{"formula": "Ge1 O4 Sn1", "sg": "P321", "case": "pressurized to 0.5 GPa", "xc": "PBEsol", "average volume per atom [A^3/atom]": 20.1}
{"formula": "Cu2 Pb1 S4 Zn1", "sg": "Pmn2_1", "xc": "PET-OMat-S (machine-learned potential)", "formation energy per atom [eV atom⁻¹]": -0.37}
{"formula": "Al3 Ga2 In1 N6", "sg": "P3m1", "case": "ε_[0001] = -3%, uniaxial", "xc": "PET-MAD-S 1.6+D3(BJ) (machine-learned potential)", "average volume per atom [A^3/atom]": 11.3}
{"formula": "tetragonal K2SnCl6", "sg": "P4/mnc", "case": "+3.6% (001) biaxial strain, out-of-plane dimension fixed", "xc": "PBE", "average nearest-neighbor distance [Å]": 2.669, "smallest first-neighbour distance of tin [Å]": 2.474, "distance from tin to the furthest atom in its first coordination sphere [Å]": 2.484}